BiPOS2 in P4/nmm, No. 129, at 1 gigapascals; vdW-DF2; calculated minimum direct band gap 0.437 eV